Q: What does r2SCAN+rVV10 give for the reaction GeH2* → Ge* + H2(g) (elimination from an adsorbed fragment; the group's H leaves with one of its own H atoms) bridging the two atoms of one dimer (Si and Si) on otherwise unpassivated Si(001)-(2×1) (periodic surface cell, 2.36 nm²)?
A: The ΔZPE of reaction (to separated products) is -0.14 eV.

Task: estimate the r2SCAN+rVV10 result for the etch step (*Si)2(*SiF)GeF + F(g) → (*Si)(*SiF)GeF2 + *Si• (F• breaking the Ge-Si back bond, from the Ge side) on Si0.5Ge0.5(100)-2×1 capped with one F per dimer atom (1.22 nm² cell, Ge site starting with one 1.74 Å bond to F and 2.40, 2.41 and 2.46 Å bonds to Si) (remark: its electronic state is in doubt; one random arrangement of the alloy).
Answer: difference in zero-point vibrational energy between the product and the separated reactants 0.04 eV

Q: What does r2SCAN+rVV10 give for the reaction O-WF5* + NH3 → O-WF4(NH2)* + HF (co-reactant's ligand exchange; following O-H* + WF6 → O-WF5* + HF; the grafted W is bonded to one O of the surface) on α-cristobalite SiO2(101) with 4.9 single Si-OH groups per nm² (periodic surface cell, 1.63 nm²) (remark: other bonds change too)?
A: The zero-point energy correction to the reaction energy from the separated reactants to the separated products is -0.02 eV.